Calculated properties

tetragonal SrCu2GeP (space group I4mm, #107) | r²SCAN | theoretical density 6.065 g/cm^3 | mean nearest-neighbour (NN) spacing 2.588 angstrom | unit-cell edge length a 4.159 angstrom | cell length c 10.08 angstrom | ⟨d⟩ from the Cu site to its 4 NNs 2.445 angstrom
tetragonal CrNi2Pd (space group P4/mmm, #123) | r²SCAN | cell volume per atom 12 Å3/atom
tetragonal Ti4W (space group I4/m, #87) | r²SCAN (remark: without LO-TO splitting) | top zone-centre optical mode 266 cm^-1
tetragonal Ti3Zn2Ga (space group P4/mmm, #123), ε_biax = +0.75% in the (001) plane | r²SCAN+SOC | calculated electronic band gap 0.0 eV
α-oxygen (O), under 3 GPa pressure | MN15-L | maximum atom-resolved spin moment 0.838 μ_B
antiperovskite Ca3NBi | PET-OMAD-S (machine-learned potential) | mean κ_lat (T = 300 K) 4.176 W/mK | isotropic average of the lattice thermal conductivity tensor at 300 K in the absence of isotopic disorder 4.221 W/mK
monoclinic Ca2Ga3Si (space group Cm, #8) | PBEsol | cell volume per atom 20 Å3/atom
tetragonal V4NbC4 (space group I4/m, #87) | PET-OMAD-S (machine-learned potential) | elastic stiffness c44 123.9 GPa | Poisson's ratio (Voigt–Reuss–Hill average) 0.239 | isotropic aggregate VP 8.546 km s⁻¹ | polycrystalline transverse sound velocity 5.003 km s⁻¹ | elastic-constant Debye temperature TD 764.9 K
trigonal ordered Zn0.5Hg0.5Te (space group P3m1, #156), ε_biax = +1.5% in the (11-20) plane | PBEsol | lowest optical phonon frequency at Γ (imaginary shown as negative) 19.85 cm^-1
rhombohedral ordered Ga0.5Al0.5O (space group R-3m, #166), -2.4% axial strain in the [1-100] direction | HSE06 | lowest optical phonon frequency at Γ (imaginary shown as negative) 119.8 cm^-1
triclinic InGa2P2As (space group P1, #1) | PET-OMAD-S+D3(BJ) (machine-learned potential) | Voigt–Reuss–Hill shear modulus 35.93 GPa | polycrystalline Young's modulus (Hill) 92.80 GPa | highest Γ-point phonon frequency of the simulation cell 367.8 cm^-1 | energy relative to the composition-weighted average of Ga3P2As and In3P2As in their C222 forms 11.14 meV atom⁻¹ | Poisson's ratio (Voigt–Reuss–Hill average) 0.291 | calculated Vickers hardness (empirical relation) 5.425 GPa
tetragonal Zn2PdNi (space group P4/mmm, #123) | HISS (remark: without LO-TO splitting) | top zone-centre optical mode 243 cm^-1
tetragonal CdIn2SiAs4 (space group I-42m, #121) | PET-OMAD-S (machine-learned potential) | cell volume per atom 26 Å3/atom
tetragonal CuAlTe2 (space group I-42d, #122), ε_biax = -1.6% in the (001) plane | PET-OMat-S (machine-learned potential) | E_strain 2.720 meV atom⁻¹ | mean in-plane stress (negative in compression) -0.965 GPa
VMn2Al (space group Fm-3m) | r²SCAN (remark: doubtful) | cell volume per atom 14 Å3/atom
trigonal ordered LiBa0.5Ca0.5As (space group P-3m1, #164), same cell size and shape as Li2BaCaP2 | optB88-vdW | lowest optical phonon frequency at Γ (imaginary shown as negative) 87.52 cm^-1
orthorhombic ordered InP0.4Sb0.6 (space group Imm2, #44) | r²SCAN+D4 | cell volume per atom 31 Å3/atom
PdCuZn2 (space group Fm-3m) | PBEsol | E_f -0.3 eV atom⁻¹
Ti3CN2 (space group Immm) | r²SCAN | λ 0.534 | mean free path of electrons at 300 K 5.646 nm
monoclinic Ca2ZnNAs (space group P2_1/m, #11) | PBEsol | harmonic mean of the directional hole effective masses 0.201 m0 | Voigt–Reuss–Hill shear modulus 40.37 GPa | polycrystalline Young's modulus (Hill) 100.2 GPa | Poisson's ratio (Voigt–Reuss–Hill average) 0.241 | isotropic aggregate VP 5.384 km s⁻¹
tetragonal W2B (space group I4/mcm, #140), ε_biax = -1.5% in the (110) plane | OFR2 | mean density of states in a window of roughly ±0.2 eV centred on EF 0.556 states/eV per atom | E_strain 11.45 meV atom⁻¹ | mean in-plane stress (negative in compression) -10.22 GPa
trigonal Sc3InO6 (space group P-3m1, #164) | PBEsol | elastic-constant Debye temperature TD 537.8 K
monoclinic Lu2Si2O7 (space group C2/m, #12) | r²SCAN+D3(BJ)-ATM | lowest optical phonon frequency at Γ (imaginary shown as negative) 90.80 cm^-1 | mean clamped-ion dielectric constant 3.105 | isotropically averaged refractive index n(λ → ∞) 1.762 [experimental value: Lu2Si2O7 (C2/m): refractive index = 1.74 (Ce-doped)]
cubic Pt6MgAl (space group Fm-3m, #225) | PBEsol | E_f -0.6 eV atom⁻¹
PbH2CdO2Cl2 (space group P3m1) | WC | elastic-constant Debye temperature TD 210.3 K
gamma-Mg2SiO4, -3.6% biaxial (001) strain at constant perpendicular cell length | PBE0-1/3 | calculated lowest direct band-gap energy E_dir 9.436 eV [experimental value: unstrained Mg2SiO4 (forsterite, olivine, Pnma): band gap = 8.8 eV (approximate)]
trigonal HfV3Ga2C2 (space group P3m1, #156) | PBEsol | B0 176 GPa
orthorhombic ordered SnPTe0.5Se0.5 (space group Imm2, #44) | HSE06 | cell volume per atom 26 Å3/atom
orthorhombic SiC (space group Imm2, #44), ε_biax = +1.6% in the (100) plane | GFN1-xTB (tight binding) | E_strain 8.360 meV atom⁻¹ | mean in-plane stress (negative in compression) 7.054 GPa
rhombohedral CuSiAsSe (space group R3m, #160) | PBEsol | cell volume per atom 20 Å3/atom
rhombohedral CuCd2Zn3O6 (space group R3, #146) | PBEsol (remark: without LO-TO splitting) | top zone-centre optical mode 508 cm^-1
trigonal ordered Hf0.5Ti0.5SeTe (space group P-3m1, #164) | HISS | calculated electronic band gap 0.0 eV